Simulation summary

Crystal & Space group & Theory & Result \\
\hline
Al₁₅Si₈BiSe₈ & C2, No. 5 & HSE06 with spin-orbit coupling & HSE06 band gap including spin-orbit coupling 1.33 eV; valence-band-edge spin splitting calculated with HSE06 93 meV; conduction-band-edge spin splitting calculated with HSE06 30 meV; HSE06 VBM valley splitting 0.000 meV; E_g^dir − E_g (HSE06+SOC) 0.33 eV \\
Cd₄BeTe₅ & I-4, No. 82 & HSE06 with spin-orbit coupling & HSE06 band gap including spin-orbit coupling 1.68 eV; Δ_SO (HSE06+SOC) 0.952 eV; valence-band-edge spin splitting calculated with HSE06 0.000 meV; coefficient of the k-linear term in the valence-band-edge spin splitting calculated with HSE06 0.03 eV Å; HSE06 Rashba fraction of the VBM spin texture 0.00 %; conduction-band-edge spin splitting calculated with HSE06 0.000 meV \\
MgHg2Se3 & Imm2 & HSE06 with spin-orbit coupling & HSE06 band gap including spin-orbit coupling 0.87 eV; Δ_SO (HSE06+SOC) 0.356 eV; valence-band-edge spin splitting calculated with HSE06 0.000 meV; coefficient of the k-linear term in the valence-band-edge spin splitting calculated with HSE06 0.09 eV Å; HSE06 Rashba fraction of the VBM spin texture 99 %; proportion of spin along one axis at the top of the valence band (HSE06 functional) 60 % \\
Ba3PbSn12O16 & P-6 & HSE06 with spin-orbit coupling & HSE06 band gap including spin-orbit coupling 2.33 eV; valence-band-edge spin splitting calculated with HSE06 0.000 meV; coefficient of the k-linear term in the valence-band-edge spin splitting calculated with HSE06 0.01 eV Å; HSE06 Rashba fraction of the VBM spin texture 0.00 %; conduction-band-edge spin splitting calculated with HSE06 0.000 meV; CBM k-linear spin-splitting strength (HSE06+SOC) 0.00 eV Å \\